Calculated properties

| compound | symmetry | case | theory | surface energy [J/m2] |
|---|---|---|---|---|
| Hf2Au | I4/mmm | (001) surface, 11.6 Å film | DFT (PBEsol) | 2.9 |